## Sc2Ga3Al3N8 in Pm
PET-OMAD-S (machine-learned potential) results
remark: without LO-TO splitting
maximum zone-center phonon frequency (no LO-TO splitting): 772 cm-1

## Ga3N2P in P3m1, under biaxial strain of -3% in the (0001) plane, other dimensions fixed
PET-OMAD-S (machine-learned potential) results
ΔE vs. the undeformed cell: 24.09 meV atom⁻¹
direction-averaged in-plane stress σip (positive for tension): -9.808 GPa